Computed values

Compound	Symmetry	System	Theory	Remark	Typical dNN(Fe–Fe) [Å]	Typical nearest-neighbor distance from Fe to Si [Å]	Typical dNN(Si–Si) [Å]
tetragonal FeSi₂	#123	randomly located silicon vacancy defects (V_Si), 9% Si-site defects, equivalent to 6.2 in every 100 lattice sites, spins initialized ferromagnetically	PBEsol	not fully relaxed	2.64	2.29	2.35